Calculated properties

TiNbO4 in Cmmm, #65 by r2SCAN -> density of states within about 0.2 eV of the Fermi level 0.582 states/eV per atom